1. beta-vanadia: DFT (r2SCAN) enthalpy of formation -2.45 eV atom⁻¹ [measured: V2O5 (orthorhombic, Pmmn): formation enthalpy -1551 kJ/mol (298 K)]
2. cubic cesium silver bismuth iodide: DFT (r2SCAN) average volume per atom 44.8 Å3/atom